RPBE predicts that an O vacancy near the interface of SiO$_2$ on the ±c polar faces of 4H-SiC (3.1 Å into the amorphous SiO2 from interface 1, the Si face, (0001), of 4H-SiC against SiO2, total charge 0, reaction: Si-Si + HF → Si-F + H-Si) (remark: one path at one site in one model; not checked against measurements) has an initial-state energy relative to the isolated neutral site and gas-phase HF of 0.89 eV, an energy of the transition state with respect to the neutral site plus free HF of 1.42 eV and a final-state energy relative to the isolated neutral site and gas-phase HF of -0.86 eV. r2SCAN predicts that V_O near the SiO$_2$/GaN interface on the polar faces of GaN (6.1 Å into the amorphous SiO2 from interface 1, the Ga face, (0001), of GaN against SiO2, total charge 0, reaction: Si-Si + HF → Si-F + H-Si) (remark: one path at one site in one model; may include a change elsewhere in the stack; not checked against measurements) has an initial-state energy relative to the isolated neutral site and gas-phase HF of -0.23 eV, an energy of the transition state with respect to the neutral site plus free HF of 0.86 eV and a final-state energy relative to the isolated neutral site and gas-phase HF of -3.14 eV.